Simulation summary

| Compound | Symmetry | Case | Theory | Calculated band gap [eV] |
|---|---|---|---|---|
| RuPSe | P21/c, No. 14 | lattice fixed to that of RuAsSe | PBEsol+DMFT | 0.21 |